Calculated properties

HSE06 run on Cu2ZnSnSe4 (I-42m) (remark: doubtful) finished: theoretical largest Eg near the Fermi energy = 0.638 eV [measured: Cu2ZnSnSe4 (kesterite): band gap = 1.0 eV (direct)]
PET-MAD-S 1.6 (machine-learned potential) run on ordered Hf1.5Zr0.5CTe (P3m1), neutral N interstitial defect, relative to the pure elements, supercell of 32 atoms finished: defect formation enthalpy ΔHf = 0.58 eV